Simulation summary

According to HSE, Nb3Mn5Co3Al in P3m1 has a cell volume per atom of 12.2 Å3/atom.

At the LDA level, ClF₃Ge in Cmc2₁ (at a pressure of 4 GPa) shows a cell volume per atom of 14.1 Å3/atom.